First-principles data

HSE06 gives a vacant O site with NH introduced, near the interface of amorphous HfO₂ on amorphous In₂O₃ (distance from interface 1 into the amorphous HfO₂: 1.0 Å) (remark: one site in one model; the passivant doesn't stay bonded at the defect; the defect moves or rebonds away from this site; its depth differs with its charge) a total spin magnetic moment (q = +4) of 0.00 μ_B. HSE06 gives the oxygen vacancy with an added hydrogen atom near the interface of amorphous SiO₂ deposited on β-Ga₂O₃(-201) (1.0 Å deep, β-Ga₂O₃ side of interface 1) (remark: one site in one model) a total spin magnetic moment (q = -1) of 0.00 μ_B, a d_min of the H atom (bond to Ga, q = -1) of 1.608 Å and an IAO charge of the H atom, charge state -1 of -0.18 e. HSE06 gives an As dangling bond (backed by one As, one Ga and one In) with added SH near the interface of Al₂O₃ on As-terminated In₀.₅Ga₀.₅As(001) (interface 2: In₀.₅Ga₀.₅As(001)/Al₂O₃, lower In₀.₅Ga₀.₅As face, As termination, 1.3 Å into In₀.₅Ga₀.₅As) (remark: one site in one model; the passivant doesn't stay bonded at the defect; the defect moves or rebonds away from this site; its depth differs with its charge) a total spin magnetic moment (q = -2) of 0.00 μ_B. HSE06 predicts that interstitial oxygen near the interface between amorphous HfO₂ and the underlying amorphous InGa₃Zn₂O₈ (in a-HfO₂, 0.0 Å from interface 2, bonded to 2 O when q = +2 and to 2 Hf + 1 In + 1 Zn when q = -2) (remark: one site in one model; the defect moves or rebonds away from this site) has a total spin magnetic moment (q = 0) of 0.00 μ_B, a d_min of the O atom (bond to Zn, q = 0) of 2.036 Å and an IAO charge of the O atom, charge state 0 of -0.93 e. HSE06 gives V_Si near the interface of a pseudomorphic Si₀.₅Ge₀.₅ epilayer on Si(001) (7.5 Å into Si from interface 1, 4-fold Si-coordinated site) (remark: one site in one model) a total spin magnetic moment (q = -1) of 1 μ_B, a minimum silicon–silicon separation across the vacancy in the -1 charge state of 2.75 Å and a maximum Hirshfeld spin moment on a single atom (Si), charge state -1 of 0.25 μ_B. HSE06 gives Ga vacancy near the pseudomorphic Al₀.₂₅Ga₀.₇₅N/GaN(0001) interface (4.2 Å into the GaN from interface 2 (N-face (000-1) GaN against Al₀.₂₅Ga₀.₇₅N), site bonded to 4 N) (remark: one site in one model) a total spin magnetic moment (q = -2) of 1 μ_B, a minimum nitrogen–nitrogen separation across the vacancy in the -2 charge state of 3.47 Å and a maximum Hirshfeld spin moment on a single atom (N), charge state -2 of 0.74 μ_B. HSE06 gives interstitial chlorine near the interface between amorphous HfO₂ and the underlying amorphous In₃GaZn₂O₈ (0.3 Å deep in a-In₃GaZn₂O₈ from interface 2, 1 O + 1 Zn bonded in charge state +1, 2 Hf + 1 Zn bonded in charge state -1) (remark: one site in one model) a total spin magnetic moment (q = 0) of 1 μ_B, a d_min of the Cl atom (bond to Hf, q = 0) of 2.581 Å, an IAO charge of the Cl atom, charge state 0 of -0.19 e and a maximum Hirshfeld spin moment on a single atom (O), charge state 0 of 0.55 μ_B. HSE06 gives an O vacancy near the interface of SiO2 on the polar faces of Al0.25Ga0.75N (2.6 Å into the amorphous SiO2 from interface 1, the metal face, (0001), of Al0.25Ga0.75N against SiO2, at a site bonded to 2 Si) (remark: one site in one model) a total spin magnetic moment (q = +1) of 1 μ_B, a minimum silicon–silicon separation across the vacancy in the +1 charge state of 2.73 Å and a maximum Hirshfeld spin moment on a single atom (Si), charge state +1 of 0.30 μ_B. HSE06 predicts that a •N≡Si2Ga dangling bond with an added F, near the interface of Si₃N₄ on polar-face Al₀.₂₅Ga₀.₇₅N (1.3 Å into amorphous Si₃N₄ from interface 1 (metal-polar Al₀.₂₅Ga₀.₇₅N(0001)/Si₃N₄)) (remark: one site in one model; the passivant doesn't stay bonded at the defect; the defect moves or rebonds away from this site) has a total spin magnetic moment (q = -1) of 1 μ_B, a d_min of the F atom (bond to Al, q = -1) of 1.871 Å, an IAO charge of the F atom, charge state -1 of -0.53 e and a maximum Hirshfeld spin moment on a single atom (N), charge state -1 of 0.49 μ_B. HSE06 predicts that an interstitial O atom near the interface of Al₂SiO₅ with GaN(0001) (3.1 Å into the amorphous Al2SiO5 from interface 2, the N face, (000-1), of GaN against Al2SiO5, bonded to 1 Al + 1 O at charge +1, bonded to 1 Al + 1 Si at charge -2) (remark: one site in one model; the defect moves or rebonds away from this site) has a total spin magnetic moment (q = -2) of 0.00 μ_B, a d_min of the O atom (bond to Si, q = -2) of 1.571 Å and an IAO charge of the O atom, charge state -2 of -0.92 e. HSE06 predicts that an O vacancy with added H near the interface of amorphous ZrO2 on amorphous Al2O3 (0.6 Å into the amorphous ZrO2 from interface 1) (remark: one site in one model; the passivant doesn't stay bonded at the defect; its depth differs with its charge) has a total spin magnetic moment (q = +2) of 1 μ_B, a d_min of the H atom (bond to O, q = +2) of 0.968 Å, an IAO charge of the H atom, charge state +2 of 0.35 e and a maximum Hirshfeld spin moment on a single atom (Zr), charge state +2 of 0.56 μ_B. HSE06 predicts that interstitial hydrogen near the interface between amorphous Y₂O₃ and the underlying amorphous SiO₂ (2.0 Å from interface 1 in a-SiO₂, bonded to 1 O for q = +1 and to 1 Si for q = -1) (remark: one site in one model) has a total spin magnetic moment (q = +1) of 0.00 μ_B, a d_min of the H atom (bond to O, q = +1) of 0.975 Å and an IAO charge of the H atom, charge state +1 of 0.40 e.